First-principles data

| Compound | Case | Functional | Result |
|---|---|---|---|
| gaseous Co(CO)2(NO)(SMe2)⁻ | doublet, in loosely held pieces, anion of: dicarbonyl(dimethyl sulfide)(nitrosyl)cobalt | ωB97X-D3(BJ) | Co partial atomic charge (Hirshfeld) -0.12 e; Hirshfeld ρs(Co) -0.77 |
| gaseous Co(CO)(NO)(thf) | name: carbonyl(nitrosyl)(tetrahydrofuran)cobalt | ωB97X-D3(BJ) | Co partial atomic charge (Hirshfeld) 0.08 e; Hirshfeld charge on the CO ligand -0.07 e; summed Hirshfeld atomic charges of the NO ligand -0.27 e; Hirshfeld charge on the tetrahydrofuran ligand 0.27 e |